Calculated properties

Calculations on silver (111) surface, bare before adsorption, with 20.8 × 10¹⁴ O atoms/cm² adsorbed (A = 0.86 nm² per surface cell) with r2SCAN+rVV10 (remark: a rebuilt layer, which a real surface needn't reach; from a provisional projection; the slab may be too thin) yield an average ICOHP of the intact Ag–Ag back bonds before surface modification, for a lifted surface Ag that binds 2 added O of -0.60 eV and an average ICOHP per intact back bond to Ag on the modified surface (raised surface Ag coordinated by 2 added O) of -0.30 eV.